First-principles data

Q: What does HSE06 hybrid DFT give for a (110)-oriented Ti2MoSb surface (space group P4/mmm, No. 123) (film 9.6 angstroms in thickness)?
A: The work function Φ is 4.26 eV.

Task: estimate the GGA-PBEsol result for germanium on the aluminum site (GeAl) in YAlC (space group Cmcm, No. 63) (1/12 substitution).
Answer: near-Fermi-level density of states (DOS, window half-width ≈ 0.4 eV) 0.205 states/eV per atom

Task: estimate the HSE06 hybrid DFT result for TaNbO5 (space group Cm, No. 8).
Answer: volume per atom 17.8 A^3/atom

Task: estimate the optB86b-vdW result for a (111)-oriented L12 ZrPt3 surface (space group Pm-3m, No. 221) (film 9.2 angstroms in thickness) (remark: doubtful).
Answer: near-Fermi-level density of states (DOS, window half-width ≈ 0.2 eV) 0.511 states/eV per atom